First-principles data

r²SCAN with HSE06 band edges gives antimony substituting for germanium in Al2Ge2O7 (C2/c) a PL FWHM (300 K, hole capture, initial charge 0) of 0.80 eV. DD-RSH-CAM gives molybdenum substituting for zinc in zinc blende ZnSe an emission bandwidth at room temperature for electron capture by a center of charge +2 of 0.37 eV. r²SCAN with HSE06 band edges predicts that carbon substituting for nitrogen in Sr2CrN3 (P-1) (2i position, fractional coordinates 0.31, 0.92, 0.49) has a PL FWHM (300 K, hole capture, initial charge -1) of 0.40 eV. r²SCAN with HSE06 band edges predicts that antisite molybdenum on the zinc sublattice in Ba2ZnMoO6 (Fm-3m) has a PL FWHM (300 K, hole capture, initial charge +1) of 0.56 eV.